DFT results

Calculations on Ag2AsSbSe2 (No. 31) with r2SCAN meta-GGA yield a power reflection coefficient at 589 nm of 34.66 %, a k at 589 nm of 1.062, a refractive index at a wavelength of 193 nm of 1.980 and a k at 193 nm of 1.633.

With r2SCAN meta-GGA, we obtain for a neutral Ti vacancy in HfTiN2 (I41/amd) (32-atom cell) a power reflection coefficient at 589 nm of 62.86 %, a refractive index at a wavelength of 589 nm of 0.594, a k at 589 nm of 1.964, a refractive index at a wavelength of 193 nm of 2.337 and a k at 193 nm of 1.513.